At the DD-PBE0 on HSE06 geometries level, C on O's site next to Sn on Hf's site in monoclinic HfO2 (space group P21/c) (charge -1, spin 1/2, on the O site with 4 Hf at a mean 2.20 Å, about C1 symmetry, nucleus: Hf with 6 O at 2.05 to 2.28 Å and 1 C at 2.31 Å, 2.31 Å from the atom with the most spin) (remark: this charge is never the stable one; the isotropic part lacks core polarization) shows an A_iso(¹⁷⁷Hf) of 107 MHz and an axial part (A∥ − A_iso)/2 of the ¹⁷⁷Hf hyperfine tensor of 14.9 MHz.